DFT results

| crystal | case | functional | remark | result |
|---|---|---|---|---|
| single Ir atom inserted into an organosilicate glass network (SiCOH) with a 2:3 ratio of methyl groups to Si atoms | charge state +2, EF at midgap, averaged over the lowest-energy site of each cell | r2SCAN | not checked against measurements; the glass is a bond-switching model | solution energy referenced to bulk Ir 8.00 eV; solution energy relative to a free Ir atom 0.89 eV |
| gaseous TaCl3 | name: tantalum trichloride | ωB97M-V//ωB97X-D3(BJ) | a ground state's spin is unsure; spin-contaminated | ground-state 2S + 1 value 1 |
| amorphous In-Ga-Zn oxide (In:Ga:Zn = 1:1:2) | Ga atom (bonded to 4 O; 3.65 Å from the defect) at an O vacancy holding one H (charge -1; as H on metal; the missing O was bonded to 2 Ga and 1 Zn; nearest metals In at 1.8 Å, Zn at 2.1 Å, Ga at 2.7 Å, In at 3.0 Å and Ga at 3.1 Å) | HSE06 on r2SCAN geometries | such values missed their lab check; a learned potential made the glass; it may ionize in a larger cell; metals trap two of the electrons, and in HSE06 such forms are almost never as stable as charge +1 | quadrupole interaction constant C_Q of the ⁷¹Ga nucleus -34.0 MHz |
| gaseous HfCpCl2⁻ | singlet, anion of: dichloro(cyclopentadienyl)hafnium | ωB97X-D3(BJ) | a ground state's spin is unsure | widest angle at hafnium between chlorine and a cyclopentadienyl ring centroid 128 degrees |